Relaxed structures from a DFT study of HCO adsorbed on Al/Cu-terminated η2-CuAl(001) (axes b < c < a)

They can include metastable forms and reference structures, such as a clean host or a free molecule. Learned potentials proposed many of the starting structures, and made any amorphous part.

A slab (Al60CCu55HO), relaxed in rev-vdW-DF2 with the first 80 atoms held:
118
Lattice="11.861 0 0 -5.7262 10.3872 0 0 0 27.5" pbc="T T F"
Al 3.222 1.439 6
Cu 5.719 1.651 6.026
Al -0.295 3.516 6
Cu 2.202 3.728 6.026
Al 8.048 5.594 6
Cu -1.315 5.806 6.026
Al 4.531 7.671 6
Cu 7.028 7.883 6.026
Al 1.013 9.749 6
Cu 3.511 9.961 6.026
Al 8.217 1.863 6.053
Al 4.699 3.94 6.053
Al 1.182 6.018 6.053
Al -2.335 8.095 6.053
Al 6.008 10.173 6.053
Cu 1.074 1.818 7.314
Cu 9.417 3.895 7.314
Cu 5.9 5.973 7.314
Cu 2.382 8.05 7.314
Cu -1.135 10.128 7.314
Cu 10.333 1.429 7.399
Cu 6.815 3.507 7.399
Cu 3.298 5.584 7.399
Cu -0.219 7.662 7.399
Cu -3.737 9.739 7.399
Al 5.745 1.694 8.638
Al 2.228 3.772 8.638
Al -1.29 5.849 8.638
Al 7.054 7.926 8.638
Al 3.536 10.004 8.638
Al 2.954 0.985 8.86
Al -0.563 3.063 8.86
Al 7.78 5.14 8.86
Al 4.263 7.217 8.86
Al 0.745 9.295 8.86
Al 0.163 0.276 9.083
Al 8.507 2.353 9.083
Al 4.989 4.431 9.083
Al 1.472 6.508 9.083
Al -2.046 8.586 9.083
Cu 7.436 0.541 10.321
Cu 3.919 2.618 10.321
Cu 0.401 4.696 10.321
Cu -3.116 6.773 10.321
Cu 5.227 8.851 10.321
Cu 4.834 0.152 10.406
Cu 1.317 2.229 10.406
Cu -2.201 4.307 10.406
Cu 6.143 6.384 10.406
Cu 2.625 8.462 10.406
Al 9.552 0.107 11.668
Cu 0.189 0.319 11.694
Al 2.686 0.531 11.72
Al 6.035 2.185 11.668
Cu 8.532 2.397 11.694
Al -0.832 2.608 11.72
Al 2.517 4.262 11.668
Cu 5.015 4.474 11.694
Al 7.512 4.686 11.72
Al -1 6.34 11.668
Cu 1.497 6.551 11.694
Al 3.995 6.763 11.72
Al -4.518 8.417 11.668
Cu -2.02 8.629 11.694
Al 0.477 8.841 11.72
Cu 7.404 0.486 12.982
Cu 3.886 2.564 12.982
Cu 0.369 4.641 12.982
Cu -3.148 6.718 12.982
Cu 5.195 8.796 12.982
Cu 4.802 0.097 13.067
Cu 1.284 2.175 13.067
Cu -2.233 4.252 13.067
Cu 6.111 6.33 13.067
Cu 2.593 8.407 13.067
Al 0.214 0.362 14.305
Al 8.557 2.44 14.305
Al 5.04 4.517 14.305
Al 1.523 6.595 14.305
Al -1.995 8.672 14.305
Al 5.79 1.763 14.54
Al 2.282 3.855 14.524
Al 3.583 10.08 14.529
Al -1.215 5.82 14.582
Al 7.004 7.982 14.557
Al 2.999 1.057 14.74
Al 7.775 5.132 14.735
Al -0.489 3.064 14.755
Al 4.263 7.295 14.784
Al 0.766 9.344 14.771
Cu -2.926 7.082 15.758
Cu -3.811 9.624 15.94
Cu 10.232 1.291 16.086
Cu 6.734 3.366 16.096
Cu 3.25 5.441 16.094
Cu -0.365 7.527 16.08
Cu 7.666 0.955 16.205
Cu 4.174 3.027 16.187
Cu 0.681 5.152 16.224
Cu 5.535 9.294 16.272
Al 0.58 0.996 17.111
Al 8.941 3.119 17.121
Al 5.452 5.164 17.145
Al 1.916 7.225 17.104
Cu 3.033 1.046 17.255
Al 5.452 1.209 17.28
Cu -0.498 3.269 17.261
Al 1.996 3.35 17.294
Cu 7.868 5.344 17.3
Cu 4.466 7.381 17.305
Cu 0.74 9.388 17.296
Al 3.289 9.594 17.292
Al -1.923 8.971 17.45
Al -1.446 5.605 17.524
Al 7.122 7.68 17.505
O -3.131 7.93 18.522
C -2.859 6.456 18.636
H -3.039 6.172 19.682

A slab (Al60CCu55HO), relaxed in rev-vdW-DF2 with the first 80 atoms held:
118
Lattice="11.861 0 0 -5.7262 10.3872 0 0 0 27.5" pbc="T T F"
Al 3.222 1.439 6
Cu 5.719 1.651 6.026
Al -0.295 3.516 6
Cu 2.202 3.728 6.026
Al 8.048 5.594 6
Cu -1.315 5.806 6.026
Al 4.531 7.671 6
Cu 7.028 7.883 6.026
Al 1.013 9.749 6
Cu 3.511 9.961 6.026
Al 8.217 1.863 6.053
Al 4.699 3.94 6.053
Al 1.182 6.018 6.053
Al -2.335 8.095 6.053
Al 6.008 10.173 6.053
Cu 1.074 1.818 7.314
Cu 9.417 3.895 7.314
Cu 5.9 5.973 7.314
Cu 2.382 8.05 7.314
Cu -1.135 10.128 7.314
Cu 10.333 1.429 7.399
Cu 6.815 3.507 7.399
Cu 3.298 5.584 7.399
Cu -0.219 7.662 7.399
Cu -3.737 9.739 7.399
Al 5.745 1.694 8.638
Al 2.228 3.772 8.638
Al -1.29 5.849 8.638
Al 7.054 7.926 8.638
Al 3.536 10.004 8.638
Al 2.954 0.985 8.86
Al -0.563 3.063 8.86
Al 7.78 5.14 8.86
Al 4.263 7.217 8.86
Al 0.745 9.295 8.86
Al 0.163 0.276 9.083
Al 8.507 2.353 9.083
Al 4.989 4.431 9.083
Al 1.472 6.508 9.083
Al -2.046 8.586 9.083
Cu 7.436 0.541 10.321
Cu 3.919 2.618 10.321
Cu 0.401 4.696 10.321
Cu -3.116 6.773 10.321
Cu 5.227 8.851 10.321
Cu 4.834 0.152 10.406
Cu 1.317 2.229 10.406
Cu -2.201 4.307 10.406
Cu 6.143 6.384 10.406
Cu 2.625 8.462 10.406
Al 9.552 0.107 11.668
Cu 0.189 0.319 11.694
Al 2.686 0.531 11.72
Al 6.035 2.185 11.668
Cu 8.532 2.397 11.694
Al -0.832 2.608 11.72
Al 2.517 4.262 11.668
Cu 5.015 4.474 11.694
Al 7.512 4.686 11.72
Al -1 6.34 11.668
Cu 1.497 6.551 11.694
Al 3.995 6.763 11.72
Al -4.518 8.417 11.668
Cu -2.02 8.629 11.694
Al 0.477 8.841 11.72
Cu 7.404 0.486 12.982
Cu 3.886 2.564 12.982
Cu 0.369 4.641 12.982
Cu -3.148 6.718 12.982
Cu 5.195 8.796 12.982
Cu 4.802 0.097 13.067
Cu 1.284 2.175 13.067
Cu -2.233 4.252 13.067
Cu 6.111 6.33 13.067
Cu 2.593 8.407 13.067
Al 0.214 0.362 14.305
Al 8.557 2.44 14.305
Al 5.04 4.517 14.305
Al 1.523 6.595 14.305
Al -1.995 8.672 14.305
Al 5.812 1.762 14.511
Al -1.247 5.922 14.522
Al 7.093 7.989 14.538
Al 3.582 10.072 14.532
Al 2.219 3.81 14.575
Al 3 0.996 14.737
Al 4.294 7.272 14.732
Al -0.573 3.127 14.751
Al 7.803 5.181 14.761
Al 0.775 9.341 14.755
Cu 4.138 3.008 16.005
Cu 3.245 5.447 15.992
Cu 10.265 1.29 16.079
Cu 6.679 3.381 16.119
Cu -0.307 7.518 16.073
Cu -3.826 9.602 16.08
Cu 7.696 0.976 16.171
Cu 0.679 5.128 16.201
Cu -2.879 7.197 16.181
Cu 5.498 9.293 16.19
Al 0.627 1.046 17.14
Al 8.925 3.064 17.112
Al 1.899 7.192 17.119
Al -1.63 9.304 17.118
Cu 3.062 1.154 17.25
Cu 4.341 7.355 17.219
Al 5.506 1.329 17.279
Cu -0.442 3.229 17.261
Cu 7.819 5.267 17.27
Al -1.533 5.451 17.294
Al 6.767 7.456 17.277
Cu 0.836 9.445 17.251
Al 3.309 9.604 17.295
Al 2.096 3.504 17.534
Al 5.256 4.997 17.461
O 4.473 4.389 19.043
C 3.311 3.826 19.105
H 3.087 3.45 20.127

A slab (Al60CCu55HO), relaxed in rev-vdW-DF2 with the first 80 atoms held:
118
Lattice="11.861 0 0 -5.7262 10.3872 0 0 0 27.5" pbc="T T F"
Al 3.222 1.439 6
Cu 5.719 1.651 6.026
Al -0.295 3.516 6
Cu 2.202 3.728 6.026
Al 8.048 5.594 6
Cu -1.315 5.806 6.026
Al 4.531 7.671 6
Cu 7.028 7.883 6.026
Al 1.013 9.749 6
Cu 3.511 9.961 6.026
Al 8.217 1.863 6.053
Al 4.699 3.94 6.053
Al 1.182 6.018 6.053
Al -2.335 8.095 6.053
Al 6.008 10.173 6.053
Cu 1.074 1.818 7.314
Cu 9.417 3.895 7.314
Cu 5.9 5.973 7.314
Cu 2.382 8.05 7.314
Cu -1.135 10.128 7.314
Cu 10.333 1.429 7.399
Cu 6.815 3.507 7.399
Cu 3.298 5.584 7.399
Cu -0.219 7.662 7.399
Cu -3.737 9.739 7.399
Al 5.745 1.694 8.638
Al 2.228 3.772 8.638
Al -1.29 5.849 8.638
Al 7.054 7.926 8.638
Al 3.536 10.004 8.638
Al 2.954 0.985 8.86
Al -0.563 3.063 8.86
Al 7.78 5.14 8.86
Al 4.263 7.217 8.86
Al 0.745 9.295 8.86
Al 0.163 0.276 9.083
Al 8.507 2.353 9.083
Al 4.989 4.431 9.083
Al 1.472 6.508 9.083
Al -2.046 8.586 9.083
Cu 7.436 0.541 10.321
Cu 3.919 2.618 10.321
Cu 0.401 4.696 10.321
Cu -3.116 6.773 10.321
Cu 5.227 8.851 10.321
Cu 4.834 0.152 10.406
Cu 1.317 2.229 10.406
Cu -2.201 4.307 10.406
Cu 6.143 6.384 10.406
Cu 2.625 8.462 10.406
Al 9.552 0.107 11.668
Cu 0.189 0.319 11.694
Al 2.686 0.531 11.72
Al 6.035 2.185 11.668
Cu 8.532 2.397 11.694
Al -0.832 2.608 11.72
Al 2.517 4.262 11.668
Cu 5.015 4.474 11.694
Al 7.512 4.686 11.72
Al -1 6.34 11.668
Cu 1.497 6.551 11.694
Al 3.995 6.763 11.72
Al -4.518 8.417 11.668
Cu -2.02 8.629 11.694
Al 0.477 8.841 11.72
Cu 7.404 0.486 12.982
Cu 3.886 2.564 12.982
Cu 0.369 4.641 12.982
Cu -3.148 6.718 12.982
Cu 5.195 8.796 12.982
Cu 4.802 0.097 13.067
Cu 1.284 2.175 13.067
Cu -2.233 4.252 13.067
Cu 6.111 6.33 13.067
Cu 2.593 8.407 13.067
Al 0.214 0.362 14.305
Al 8.557 2.44 14.305
Al 5.04 4.517 14.305
Al 1.523 6.595 14.305
Al -1.995 8.672 14.305
Al 5.788 1.767 14.522
Al 2.267 3.834 14.538
Al -1.244 5.917 14.532
Al 7.121 7.995 14.511
Al 3.527 10.041 14.576
Al -0.532 3.117 14.732
Al 4.309 7.228 14.737
Al 2.977 1.026 14.761
Al 7.809 5.186 14.755
Al 0.736 9.359 14.752
Cu 10.281 1.291 15.992
Cu 5.447 9.24 16.005
Cu 6.729 3.363 16.073
Cu 3.21 5.447 16.08
Cu -0.287 7.522 16.079
Cu -3.872 9.613 16.119
Cu 7.715 0.973 16.202
Cu 4.157 3.041 16.181
Cu 0.673 5.138 16.19
Cu -2.855 7.208 16.171
Al 8.935 3.037 17.119
Al 5.405 5.148 17.118
Al 1.937 7.277 17.14
Al -1.626 9.295 17.112
Cu -0.484 3.2 17.219
Cu 4.372 7.386 17.25
Cu 2.994 1.111 17.27
Al 5.503 1.295 17.294
Al 1.942 3.301 17.277
Cu 7.872 5.289 17.251
Al -1.516 5.449 17.295
Al 6.816 7.56 17.279
Cu 0.868 9.46 17.261
Al 0.431 0.843 17.462
Al 3.406 9.736 17.535
O 11.509 0.233 19.045
C 4.622 10.054 19.106
H 4.397 9.674 20.126

A slab (Al60CCu55HO), relaxed in rev-vdW-DF2 with the first 80 atoms held:
118
Lattice="11.861 0 0 -5.7262 10.3872 0 0 0 27.5" pbc="T T F"
Al 3.222 1.439 6
Cu 5.719 1.651 6.026
Al -0.295 3.516 6
Cu 2.202 3.728 6.026
Al 8.048 5.594 6
Cu -1.315 5.806 6.026
Al 4.531 7.671 6
Cu 7.028 7.883 6.026
Al 1.013 9.749 6
Cu 3.511 9.961 6.026
Al 8.217 1.863 6.053
Al 4.699 3.94 6.053
Al 1.182 6.018 6.053
Al -2.335 8.095 6.053
Al 6.008 10.173 6.053
Cu 1.074 1.818 7.314
Cu 9.417 3.895 7.314
Cu 5.9 5.973 7.314
Cu 2.382 8.05 7.314
Cu -1.135 10.128 7.314
Cu 10.333 1.429 7.399
Cu 6.815 3.507 7.399
Cu 3.298 5.584 7.399
Cu -0.219 7.662 7.399
Cu -3.737 9.739 7.399
Al 5.745 1.694 8.638
Al 2.228 3.772 8.638
Al -1.29 5.849 8.638
Al 7.054 7.926 8.638
Al 3.536 10.004 8.638
Al 2.954 0.985 8.86
Al -0.563 3.063 8.86
Al 7.78 5.14 8.86
Al 4.263 7.217 8.86
Al 0.745 9.295 8.86
Al 0.163 0.276 9.083
Al 8.507 2.353 9.083
Al 4.989 4.431 9.083
Al 1.472 6.508 9.083
Al -2.046 8.586 9.083
Cu 7.436 0.541 10.321
Cu 3.919 2.618 10.321
Cu 0.401 4.696 10.321
Cu -3.116 6.773 10.321
Cu 5.227 8.851 10.321
Cu 4.834 0.152 10.406
Cu 1.317 2.229 10.406
Cu -2.201 4.307 10.406
Cu 6.143 6.384 10.406
Cu 2.625 8.462 10.406
Al 9.552 0.107 11.668
Cu 0.189 0.319 11.694
Al 2.686 0.531 11.72
Al 6.035 2.185 11.668
Cu 8.532 2.397 11.694
Al -0.832 2.608 11.72
Al 2.517 4.262 11.668
Cu 5.015 4.474 11.694
Al 7.512 4.686 11.72
Al -1 6.34 11.668
Cu 1.497 6.551 11.694
Al 3.995 6.763 11.72
Al -4.518 8.417 11.668
Cu -2.02 8.629 11.694
Al 0.477 8.841 11.72
Cu 7.404 0.486 12.982
Cu 3.886 2.564 12.982
Cu 0.369 4.641 12.982
Cu -3.148 6.718 12.982
Cu 5.195 8.796 12.982
Cu 4.802 0.097 13.067
Cu 1.284 2.175 13.067
Cu -2.233 4.252 13.067
Cu 6.111 6.33 13.067
Cu 2.593 8.407 13.067
Al 0.214 0.362 14.305
Al 8.557 2.44 14.305
Al 5.04 4.517 14.305
Al 1.523 6.595 14.305
Al -1.995 8.672 14.305
Al 5.802 1.766 14.534
Al 2.266 3.83 14.518
Al -1.256 5.933 14.531
Al 4.258 7.195 14.645
Al 7.143 7.923 14.56
Al 3.476 10.029 14.628
Al 2.981 1.032 14.743
Al -0.525 3.123 14.732
Al 7.845 5.166 14.768
Al 0.734 9.373 14.779
Cu 5.451 9.166 15.832
Cu 10.281 1.313 15.969
Cu 3.192 5.417 16.047
Cu -3.86 9.63 16.034
Cu 6.732 3.377 16.088
Cu -0.298 7.53 16.085
Cu 4.17 3.039 16.177
Cu 0.644 5.124 16.164
Cu 7.785 0.972 16.316
Cu -2.889 7.262 16.267
Al 8.927 3.075 17.133
Al 5.403 5.202 17.111
Al 1.917 7.244 17.134
Cu 4.308 7.375 17.071
Al -1.629 9.307 17.124
Cu 3.002 1.109 17.246
Cu -0.492 3.189 17.232
Al 5.527 1.293 17.301
Al 1.94 3.3 17.252
Cu 7.823 5.373 17.281
Al -1.538 5.463 17.297
Cu 0.922 9.452 17.281
Al 0.395 0.775 17.494
Al 6.778 7.759 17.572
Al 3.812 9.803 17.68
C 5.63 9.954 18.872
O 6.303 8.734 18.996
H 5.426 10.37 19.877

A slab (Al60CCu55HO), relaxed in rev-vdW-DF2 with the first 80 atoms held:
118
Lattice="11.861 0 0 -5.7262 10.3872 0 0 0 27.5" pbc="T T F"
Al 3.222 1.439 6
Cu 5.719 1.651 6.026
Al -0.295 3.516 6
Cu 2.202 3.728 6.026
Al 8.048 5.594 6
Cu -1.315 5.806 6.026
Al 4.531 7.671 6
Cu 7.028 7.883 6.026
Al 1.013 9.749 6
Cu 3.511 9.961 6.026
Al 8.217 1.863 6.053
Al 4.699 3.94 6.053
Al 1.182 6.018 6.053
Al -2.335 8.095 6.053
Al 6.008 10.173 6.053
Cu 1.074 1.818 7.314
Cu 9.417 3.895 7.314
Cu 5.9 5.973 7.314
Cu 2.382 8.05 7.314
Cu -1.135 10.128 7.314
Cu 10.333 1.429 7.399
Cu 6.815 3.507 7.399
Cu 3.298 5.584 7.399
Cu -0.219 7.662 7.399
Cu -3.737 9.739 7.399
Al 5.745 1.694 8.638
Al 2.228 3.772 8.638
Al -1.29 5.849 8.638
Al 7.054 7.926 8.638
Al 3.536 10.004 8.638
Al 2.954 0.985 8.86
Al -0.563 3.063 8.86
Al 7.78 5.14 8.86
Al 4.263 7.217 8.86
Al 0.745 9.295 8.86
Al 0.163 0.276 9.083
Al 8.507 2.353 9.083
Al 4.989 4.431 9.083
Al 1.472 6.508 9.083
Al -2.046 8.586 9.083
Cu 7.436 0.541 10.321
Cu 3.919 2.618 10.321
Cu 0.401 4.696 10.321
Cu -3.116 6.773 10.321
Cu 5.227 8.851 10.321
Cu 4.834 0.152 10.406
Cu 1.317 2.229 10.406
Cu -2.201 4.307 10.406
Cu 6.143 6.384 10.406
Cu 2.625 8.462 10.406
Al 9.552 0.107 11.668
Cu 0.189 0.319 11.694
Al 2.686 0.531 11.72
Al 6.035 2.185 11.668
Cu 8.532 2.397 11.694
Al -0.832 2.608 11.72
Al 2.517 4.262 11.668
Cu 5.015 4.474 11.694
Al 7.512 4.686 11.72
Al -1 6.34 11.668
Cu 1.497 6.551 11.694
Al 3.995 6.763 11.72
Al -4.518 8.417 11.668
Cu -2.02 8.629 11.694
Al 0.477 8.841 11.72
Cu 7.404 0.486 12.982
Cu 3.886 2.564 12.982
Cu 0.369 4.641 12.982
Cu -3.148 6.718 12.982
Cu 5.195 8.796 12.982
Cu 4.802 0.097 13.067
Cu 1.284 2.175 13.067
Cu -2.233 4.252 13.067
Cu 6.111 6.33 13.067
Cu 2.593 8.407 13.067
Al 0.214 0.362 14.305
Al 8.557 2.44 14.305
Al 5.04 4.517 14.305
Al 1.523 6.595 14.305
Al -1.995 8.672 14.305
Al 5.777 1.762 14.524
Al 2.289 3.844 14.501
Al 7.087 8.005 14.523
Al 3.573 10.076 14.53
Al -1.282 5.862 14.599
Al 4.291 7.268 14.748
Al 2.975 1.032 14.75
Al -0.505 3.103 14.779
Al 7.808 5.195 14.796
Al 0.79 9.363 14.761
Cu 6.729 3.364 16.039
Cu -0.288 7.565 16.037
Cu 10.222 1.308 16.066
Cu 0.66 5.136 16.107
Cu 3.21 5.452 16.062
Cu -3.838 9.609 16.076
Cu 7.665 0.966 16.183
Cu 4.149 3.056 16.169
Cu -2.869 7.199 16.179
Cu 5.468 9.296 16.179
Al 0.543 1.032 17.112
Al 5.39 5.119 17.127
Al 1.874 7.204 17.148
Al -1.65 9.315 17.137
Cu 3.007 1.16 17.259
Al 5.497 1.332 17.317
Al 8.808 2.867 17.343
Cu -0.569 3.273 17.297
Al 1.945 3.412 17.286
Cu 7.815 5.315 17.308
Cu 4.35 7.367 17.257
Al 6.828 7.563 17.328
Cu 0.82 9.457 17.28
Al 3.296 9.618 17.314
Al -1.3 5.847 17.511
O 8.747 4.005 18.725
C -1.682 4.32 18.674
H -1.216 4.141 19.654
